Simulation summary

* YAgO<sub>2</sub> (space group Pnma, No. 62): DFT-r2SCAN nearest neighbours (Ag–O) 2.09 Å, nearest neighbours (Y–O) 2.27 Å
* SrBi(BO<sub>3</sub>)<sub>2</sub> (space group C2/c, No. 15): DFT-r2SCAN nearest neighbours (B–O) 1.36 Å, nearest neighbours (Bi–O) 2.24 Å, nearest neighbours (Sr–O) 2.50 Å